DFT results

- single missing O atom in a stack of monoclinic HfO2(010) between two TiN(001) electrodes with 3.7 further O atoms per nm², 9.6 Å from the electrode's outer plane at interface 2, in the monoclinic HfO2, at a site bonded to 4 Hf, 9.4×10¹³ per cm²: HSE (remark: one site in one model) charge state at the electrode's Fermi level 0.00 e, number of Bader electrons that the electrode gains from the defect 0.00, shortest distance across the vacancy, Hf-Hf 3.40 Å